monoclinic tungsten aluminum oxide (WAlO₄) [C2/m], +1% biaxial strain in the (010) plane by r2SCAN meta-GGA → lowest optical phonon at the zone centre (negative if imaginary) 155.9 cm⁻¹
WRuSi2 [P-6m2] by PET-OMAD-S (machine-learned potential) → shear modulus (Hill average) 92.63 GPa, Young's modulus (Hill average) 244.0 GPa, elastic constant C11 266.4 GPa, elastic constant C12 165.6 GPa, elastic constant C13 199.3 GPa, elastic constant C33 402.7 GPa